Calculated properties

[r2SCAN+rVV10] α-AlF3(01-12) at its fivefold site, top Al atom (originally bonded to 5 F) carrying 3 Me2amd (the surface has 3 F fewer; Me2amd = N,N'-dimethylacetamidinate), 1.92 nm² cell (remark: a state may be metastable): Bader atomic charge of Al = 2.58 e, overall QTAIM (Bader) charge of the ligands = -2.35 e, outward displacement of the Al atom = 1.85 Å, shortest Al–surface bond length = 1.77 Å, number of surface bonds retained by the Al atom = 2
[r2SCAN+rVV10] surface-fluorinated α-Al2O3(0001), 10.2 F nm⁻², top Al atom (originally bonded to 3 F and 3 O) carrying 3 Br (the surface has 3 F fewer), surface: rebuilt, cell area: 1.37 nm² (remark: a state may be metastable; the starting site has a lower form; the surface has many rebuilt forms, and lower ones may exist): Bader atomic charge of Al = 2.50 e, overall QTAIM (Bader) charge of the ligands = -2.32 e, outward displacement of the Al atom = -0.01 Å, shortest Al–surface bond length = 1.83 Å, number of surface bonds retained by the Al atom = 3
[r2SCAN] 4H-CSi, aluminum at the carbon position, at the 2b Wyckoff position with 4 Si nearest neighbours, average distance 1.88 Å (remark: this charge state isn't settled): Bader charge on Al for defect charge state q = +5 = 2.04 e, Bader charge on Al for defect charge state q = +4 = 2.18 e, Bader charge on Al for defect charge state q = +3 = 2.26 e, Bader charge on Al for defect charge state q = +2 = 1.85 e, Bader charge on Al for defect charge state q = +1 = 1.92 e, Bader charge on Al for defect charge state q = -1 = 2.05 e
[r2SCAN+rVV10] amorphous AlOF, top Al atom (originally bonded to 4 F and 2 O) carrying 1 py (py = pyridine), surface: rebuilt, cell area: 1.39 nm² (remark: a state may be metastable; one site of one small amorphous model): Bader atomic charge of Al = 2.61 e, overall QTAIM (Bader) charge of the ligands = 0.08 e, outward displacement of the Al atom = 0.04 Å, shortest Al–surface bond length = 1.78 Å, number of surface bonds retained by the Al atom = 5
[r2SCAN+rVV10] h-BN [P63/mmc], Al on B's site: Bader charge on Al for defect charge state q = 0 = 2.52 e, Bader charge on Al for defect charge state q = -2 = 2.38 e
[r2SCAN] ordered PbZr0.5Ti0.5O3 [R3m, #160], aluminum at the lead position, at the 3a Wyckoff position with 9 O nearest neighbours, average distance 2.77 Å: Bader charge on Al for defect charge state q = +1 = 2.55 e
[LAK] Al on N's site in a stack of amorphous HfO2 between TiN(111) electrodes with 5.2 more O per nm², interface 1, first electrode layer from the oxide, 6 titanium neighbours, N = 8.6×10¹³ cm⁻² (remark: one site in one model; the defect moves or rebonds away from this site): q_B(Al), the net Bader charge = 0.74 e
[r2SCAN] tetragonal perovskite BaO3Ti, aluminum at the barium position (remark: the perfect host is probably unstable at 0 K): Bader charge on Al for defect charge state q = +1 = 2.55 e
[r2SCAN] rutile F2Mg, aluminum at the magnesium position: Bader charge on Al for defect charge state q = +1 = 2.65 e
[r2SCAN] 3C-GaP, aluminum at an interstitial site: Bader charge on Al for defect charge state q = +3 = 2.28 e, Bader charge on Al for defect charge state q = -1 = 1.55 e
[r2SCAN] zinc-blende ZnSe [F-43m], interstitial Al (remark: this charge state isn't settled): Bader charge on Al for defect charge state q = +3 = 2.30 e
[PBEsol] Al on N's site in a stack of amorphous SiO2 between TiN(001) electrodes with 1.7 more O per nm², 2.0 Å from the electrode's outer plane at interface 1, at a site bonded to 5 Ti, 8.6×10¹³ per cm² (remark: one site in one model; the defect moves or rebonds away from this site): q_B(Al), the net Bader charge = 0.96 e
[r2SCAN+rVV10] ordered GeSe0.75S0.25 [P-1, #2], aluminum at the germanium position, ordered alloy, Wyckoff position 2i with 1 S and 2 Se neighbors at an average distance of 2.53 Å: Bader charge on Al for defect charge state q = +1 = 2.19 e, Bader charge on Al for defect charge state q = 0 = 1.65 e, Bader charge on Al for defect charge state q = -1 = 1.49 e
[PBEsol] Al on W's site in a stack of orthorhombic Hf0.5Zr0.5O2 between W(001) electrodes with 6.0 more O per nm², interface 1, first electrode layer from the oxide, 2 oxygen and 6 tungsten neighbours, N = 7.5×10¹³ cm⁻² (remark: one site in one model): q_B(Al), the net Bader charge = 2.08 e
[r2SCAN] ordered Hf0.5Zr0.5O2 [P-1, #2], aluminum at the hafnium position, ordered phase of the alloy: Bader charge on Al for defect charge state q = +1 = 2.60 e, Bader charge on Al for defect charge state q = -1 = 2.59 e
[r2SCAN] monoclinic HfO2, aluminum at the hafnium position: Bader charge on Al for defect charge state q = +1 = 2.60 e, Bader charge on Al for defect charge state q = -1 = 2.59 e
[r2SCAN+rVV10] rhombohedral Sb2Te3 [R-3m], Al on Sb's site: Bader charge on Al for defect charge state q = 0 = 1.84 e
[r2SCAN] CN4Si2 [Aea2, #41], aluminum at an interstitial site: Bader charge on Al for defect charge state q = +3 = 2.53 e, Bader charge on Al for defect charge state q = +1 = 2.38 e, Bader charge on Al for defect charge state q = 0 = 2.40 e, Bader charge on Al for defect charge state q = -1 = 2.43 e, Bader charge on Al for defect charge state q = -3 = 2.34 e, Bader charge on Al for defect charge state q = -4 = 2.36 e
[r2SCAN+rVV10] 2H-Se2W, aluminum at the tungsten position: Bader charge on Al for defect charge state q = 0 = 2.26 e, Bader charge on Al for defect charge state q = -2 = 2.28 e, Bader charge on Al for defect charge state q = -3 = 2.28 e